Compound; Symmetry; System; Method; Result
W6CoPtNi4; Amm2, #38; (100) biaxial strain, ε = -4.5%; DFT-r2SCAN; "lattice constant a 2.755 Å; lattice constant b 5.064 Å; lattice constant c 21.85 Å; density 17.35 g/cm³; mean distance to the nearest neighbour 2.517 Å; shortest distance from Pt to its first shell of neighbours 2.532 Å"
Ca2BiI; P3m1, #156; -; DFT-PBEsol; "lattice constant a 4.723 Å; lattice constant c 8.064 Å; density 4.434 g/cm³; mean distance to the nearest neighbour 3.114 Å"